Computed values

r2SCAN+rVV10 run on one Ir atom on free-standing monolayer 1H-MoS2 with two neighbouring empty S columns, at its deepest site finished: atom–sheet distance, measured from the sheet's mid-plane = 0.63 Å, Bader charge of Ir = -0.68 e, Hirshfeld magnetic moment of Ir = 0.07 μ_B, spin moment of the whole cell (N↑ − N↓) = 1 μ_B, nearest-neighbour Ir–Mo distance = 2.34 Å, nearest-neighbour Ir–S distance = 2.50 Å